amorphous In-Ga-Zn oxide (In:Ga:Zn = 2:1:2), O atom (neighbours Zn at 1.98 Å (which has 4 O), Zn at 2.00 Å (4 O), In at 2.09 Å (5 O), Zn at 2.16 Å (5 O); 2.48 Å from the defect) at interstitial H (charge -1; as H on metal; nearest metals Zn at 1.5 Å, Zn at 1.9 Å, Zn at 2.3 Å, In at 2.7 Å and Zn at 3.3 Å); HSE06 on r2SCAN geometries (remark: such values missed their lab check; a learned potential made the glass; usually not the lowest form at this charge; includes a lasting rearrangement of the glass; the sign means little, as η is near 1); nuclear quadrupole coupling constant C_Q of ¹⁷O 3.43 MHz; EFG tensor asymmetry 0.98
amorphous In-Zn oxide (In:Zn = 2:1), O atom (bonded to 4 In at 2.09 to 2.17 Å), defect-free, quenched sample 2; r2SCAN with semicore states (remark: such values missed their lab check; a learned potential made the glass); nuclear quadrupole coupling constant C_Q of ¹⁷O 0.75 MHz
a-In–Ga–Zn–O with cation ratio In:Ga:Zn = 4:1:1, O atom (bonded to 4 In; 3.20 Å from the defect) at an O vacancy holding one H (charge -1; as H on metal; the missing O was bonded to 3 In and 1 Zn; nearest metals Zn at 1.6 Å, In at 2.1 Å, In at 2.2 Å, In at 3.6 Å and In at 3.7 Å); r2SCAN (remark: such values missed their lab check; a learned potential made the glass; it may ionize in a larger cell; metals trap two of the electrons, and in HSE06 such forms are almost never as stable as charge +1; includes a lasting rearrangement of the glass); nuclear quadrupole coupling constant C_Q of ¹⁷O -2.76 MHz; EFG tensor asymmetry 0.65
amorphous In-Ga oxide (In:Ga = 2:1), O atom (bonded to 3 In and 1 Ga; 3.20 Å from the defect) at an O vacancy (charge 0; the missing O was bonded to 1 In and 2 Ga; nearest metals In at 1.7 Å, Ga at 1.8 Å, Ga at 2.5 Å, Ga at 3.3 Å and In at 3.4 Å); r2SCAN (remark: such values missed their lab check; a learned potential made the glass; includes a lasting rearrangement of the glass); nuclear quadrupole coupling constant C_Q of ¹⁷O 3.25 MHz; EFG tensor asymmetry 0.72
amorphous In-Ga-Zn oxide (In:Ga:Zn = 10:1:1), O atom (bonded to 3 In and 1 Zn at 2.11 to 2.18 Å), defect-free, quenched sample 1; r2SCAN (remark: such values missed their lab check; a learned potential made the glass); nuclear quadrupole coupling constant C_Q of ¹⁷O 1.70 MHz; EFG tensor asymmetry 0.69
amorphous InGaZnO4, O atom (bonded to 1 In, 1 Ga and 1 Zn; to 1 In, 1 Ga and 2 Zn without the defect; 2.68 Å from the defect) at an O vacancy (charge +2; the missing O was bonded to 3 In and 1 Ga; nearest metals Ga at 2.1 Å, In at 2.3 Å, In at 2.4 Å, In at 2.5 Å and Zn at 3.1 Å); r2SCAN (remark: such values missed their lab check; a learned potential made the glass; includes a lasting rearrangement of the glass); nuclear quadrupole coupling constant C_Q of ¹⁷O 5.55 MHz; EFG tensor asymmetry 0.77
a-In–Ga–Zn–O with cation ratio In:Ga:Zn = 3:1:1, O atom (bonded to 1 In and 3 Zn; to 1 In and 2 Zn without the defect; 2.68 Å from the defect) at interstitial H (charge +1; as a hydroxyl; nearest metals Zn at 2.5 Å, In at 2.7 Å, Zn at 2.7 Å, In at 2.8 Å and Zn at 2.8 Å); LAK on r2SCAN geometries (remark: such values missed their lab check; a learned potential made the glass); nuclear quadrupole coupling constant C_Q of ¹⁷O 4.58 MHz
a-In–Ga–Zn–O with cation ratio In:Ga:Zn = 1:3:2, O atom (bonded to 1 In, 1 Ga and 1 Zn at 1.86 to 2.14 Å), quenched structure 5, no defects; HSE06 on r2SCAN geometries (remark: such values missed their lab check; a learned potential made the glass); nuclear quadrupole coupling constant C_Q of ¹⁷O 5.61 MHz
gallium zinc oxide (amorphous, 1 Ga per 1 Zn), O atom (bonded to 1 Ga and 2 Zn; 3.01 Å from the defect) at interstitial H (charge -1; as a hydroxyl; nearest metals Ga at 2.3 Å, Zn at 2.5 Å, Zn at 2.8 Å, Zn at 2.9 Å and Zn at 3.0 Å); HSE06 on r2SCAN geometries (remark: such values missed their lab check; a learned potential made the glass; metals trap two of the electrons, and in HSE06 such forms are almost never as stable as charge +1; includes a lasting rearrangement of the glass); nuclear quadrupole coupling constant C_Q of ¹⁷O 5.15 MHz
indium zinc oxide (amorphous, 1 In per 2 Zn), O atom (neighbours In at 2.07 Å (which has 5 O), In at 2.16 Å (6 O), In at 2.19 Å (5 O), In at 2.24 Å (5 O); 2.63 Å from the defect) at interstitial H (charge -1; as H on metal; nearest metals In at 1.9 Å, In at 1.9 Å, In at 3.1 Å, Zn at 3.1 Å and Zn at 3.2 Å); r2SCAN (remark: such values missed their lab check; a learned potential made the glass; usually not the lowest form at this charge; the sign means little, as η is near 1); nuclear quadrupole coupling constant C_Q of ¹⁷O 2.58 MHz; EFG tensor asymmetry 0.96
a-In–Ga–Zn–O with cation ratio In:Ga:Zn = 5:1:6, O atom (bonded to 4 In; 2.48 Å from the defect) at an O vacancy (charge +2; the missing O was bonded to 4 In; nearest metals In at 1.8 Å, In at 2.2 Å, In at 2.2 Å, In at 2.8 Å and In at 3.6 Å); HSE06 on r2SCAN geometries (remark: such values missed their lab check; a learned potential made the glass; includes a lasting rearrangement of the glass); nuclear quadrupole coupling constant C_Q of ¹⁷O 3.18 MHz
a-In–Ga–Zn–O with cation ratio In:Ga:Zn = 2:1:1, O atom (bonded to 1 In and 2 Ga; 2.84 Å from the defect) at an O vacancy holding one H (charge +1; as H on metal; the missing O was bonded to 3 In and 1 Zn; nearest metals In at 1.9 Å, In at 2.2 Å, In at 2.3 Å, Ga at 3.5 Å and Zn at 3.5 Å); LAK on r2SCAN geometries (remark: such values missed their lab check; a learned potential made the glass; includes a lasting rearrangement of the glass); nuclear quadrupole coupling constant C_Q of ¹⁷O 4.50 MHz